Computed values

r²SCAN predicts that intermetallic Y5Zn4In (#123) has an Im ε_inter at ħω = 3 eV of 14 and an Im ε_inter at ħω = 5 eV of 5.0.